DFT results

Crystal  Case  Theory  Remark  Result
Ga in place of Si at the interface of NiSi(101) on Si(111)  1.95×10¹⁴ per cm²  HSE06  an idealized interface; the same calculation in r2SCAN failed its lab check  segregation energy (from the interior of Si) -1.22 eV; segregation energy (from the interior of NiSi) -0.39 eV; partition energy (inside NiSi less inside Si) -0.83 eV; shift of the electron barrier (doped less clean) 0.14 eV
P substituting for Si at the C54-TiSi2(111)/Si(001) interface  sheet concentration of 0.56×10¹⁴ atoms/cm²  r2SCAN  the reference site may not be converged; an idealized interface; this method failed its lab check  segregation energy (from the interior of Si) -1.02 eV; segregation energy (from the interior of C54-TiSi2) -0.29 eV
Si(111)/Ti5Si3(0001) heterointerface with Te atoms occupying Si sites  sheet concentration of 1.95×10¹⁴ atoms/cm²  r2SCAN  another sort of site lies lower; the contact is strongly strained; the reference site may not be converged; a lone dopant may differ; an idealized interface; this method failed its lab check  segregation energy (from the interior of Si) -2.16 eV; segregation energy (from the interior of Ti5Si3) -0.70 eV; partition energy (inside Ti5Si3 less inside Si) -1.47 eV
tin substitution for indium at the TiN(001)/InP(001) interface  sheet concentration of 0.72×10¹⁴ atoms/cm²  r2SCAN  the reference site may not be converged; an idealized interface; this method failed its lab check on Si and Ge  segregation energy (from the interior of InP) -0.43 eV
substitutional Zr on the Ti site at the C49-TiSi2(021)/Si(110) interface  sheet concentration of 1.19×10¹⁴ atoms/cm²  HSE06  the contact is strongly strained; an idealized interface; the same calculation in r2SCAN failed its lab check  segregation energy (from the interior of C49-TiSi2) -0.63 eV
Pd(001) contact on GaN(0001) with Ga replaced by In at the interface  sheet concentration of 0.71×10¹⁴ atoms/cm²  r2SCAN  an idealized interface; this method failed its lab check on Si and Ge  segregation energy (from the interior of GaN) -0.95 eV; shift of the electron barrier (doped less clean) 0.05 eV
Cl interstitial at the interface between Si0.5Ge0.5 and the Ge(001) substrate  sheet concentration of 0.78×10¹⁴ atoms/cm²  r2SCAN  the alloy is an ordered stand-in  segregation energy (from the interior of Ge) -0.22 eV; segregation energy (from the interior of Si0.5Ge0.5) 0.14 eV
Al_Si substitutional defect at the Si(110)-SiO2 interface, graded-interface model  sheet concentration of 1.59×10¹⁴ atoms/cm²  r2SCAN  a nearly equal site gives another shift; an idealized interface; this method failed its lab check  segregation energy (from the interior of Si) -0.85 eV
antimony replacing silicon at the interface between type-A NiSi2(111) and Si(111)  sheet concentration of 0.49×10¹⁴ atoms/cm²  r2SCAN  a nearly equal site gives another shift; an idealized interface; this method failed its lab check  segregation energy (from the interior of Si) -0.36 eV; segregation energy (from the interior of NiSi2) -1.30 eV; shift of the electron barrier (doped less clean) -0.06 eV
bismuth substituted for antimony at the interface of InAs grown on GaSb(001)  sheet concentration of 1.33×10¹⁴ atoms/cm²  HSE06  -  segregation energy (from the interior of GaSb) 0.00 eV; shift of the band offsets (InAs less GaSb) 0.00 eV
chlorine interstitial at the interface between SiO2 and the Si0.5Ge0.5(001) substrate  sheet concentration of 0.81×10¹⁴ atoms/cm²  r2SCAN  a nearly equal site gives another shift; an idealized interface; this method failed its lab check  segregation energy (from the interior of Si0.5Ge0.5) -2.43 eV; potential step from the dopant (rise of SiO2's bands against Si0.5Ge0.5's) 0.14 eV
C in place of Si at the interface of TiSi(001) on Si(111)  1.95×10¹⁴ per cm²  HSE06  another sort of site lies lower; the contact is strongly strained; a lone dopant may differ; an idealized interface; the same calculation in r2SCAN failed its lab check  segregation energy (from the interior of Si) -0.96 eV; segregation energy (from the interior of TiSi) -1.73 eV; partition energy (inside TiSi less inside Si) 0.77 eV
C49-TiSi2(021)/Si(110) interface with S substituted for Si  sheet concentration of 1.19×10¹⁴ atoms/cm²  r2SCAN  another sort of site lies lower; the contact is strongly strained; an idealized interface; this method failed its lab check  segregation energy (from the interior of Si) -2.34 eV; segregation energy (from the interior of C49-TiSi2) -1.37 eV; partition energy (inside C49-TiSi2 less inside Si) -0.98 eV
H as an interstitial at the interface of In0.25Ga0.75N on GaN(0001)  2.85×10¹⁴ per cm²  r2SCAN  -  segregation energy (from the interior of GaN) -0.57 eV; segregation energy (from the interior of In0.25Ga0.75N) -0.04 eV; partition energy (inside In0.25Ga0.75N less inside GaN) -0.53 eV
Al substituting for Si at the C54-TiSi2(111)/Si(001) interface  sheet concentration of 1.12×10¹⁴ atoms/cm²  HSE06  the reference site may not be converged; an idealized interface; the same calculation in r2SCAN failed its lab check  segregation energy (from the interior of Si) -1.50 eV; segregation energy (from the interior of C54-TiSi2) -0.77 eV; partition energy (inside C54-TiSi2 less inside Si) -0.73 eV
platinum substitution for nickel at the NiAl(001)/GaAs(001) interface  sheet concentration of 1.56×10¹⁴ atoms/cm²  r2SCAN  an idealized interface; this method failed its lab check on Si and Ge  segregation energy (from the interior of NiAl) -0.13 eV; shift of the electron barrier (doped less clean) -0.04 eV